Calculated properties

ZnO (wurtzite), Li content 8.33% and Sc content 8.33% of cation sites, stress-free, one quasi-random Zn40Li4Sc4O48 cell | r2SCAN+rVV10 | mean bond length of Sc: 1.998 Å